DFT results

With r²SCAN, we obtain for RhCu7 (space group Fm-3m) (remark: metallic, and in good metals electrons carry most of the heat) an electronic thermal conductivity by Wiedemann Franz at 300 K of 120 W/(m K), a bulk over shear modulus of 3.11, a longitudinal sound speed of 5.11 km/s, a transverse sound speed of 2.42 km/s, a mean sound speed of 2.72 km/s, a Debye temperature of 356 K and a minimum lattice thermal conductivity of 1.1 W/(m K).
Calculations on SrCu (space group P63/mmc) with r2SCAN+rVV10 (remark: metallic, and in good metals electrons carry most of the heat) yield an electronic thermal conductivity by Wiedemann Franz at 300 K (PBEsol) of 58 W/(m K), a bulk over shear modulus of 2.35, a longitudinal sound speed of 3.17 km/s, a transverse sound speed of 1.65 km/s, a mean sound speed of 1.85 km/s, a Debye temperature of 176 K and a minimum lattice thermal conductivity of 0.37 W/(m K).